Calculations on In2TeS(100) (space group Pmn2_1, orthorhombic) (8.4 Å thick) with PBE (remark: doubtful: it includes the strain energy of another functional's geometry) yield a surface formation energy of 0.21 J/m^2.